* SnSiO4 (P-421m), neutral Sn-on-Si antisite, 24-atom cell: DFT-LDA mean outward relaxation of the nearest neighbours around the defect 0.172 Å, maximum host-atom displacement 0.216 Å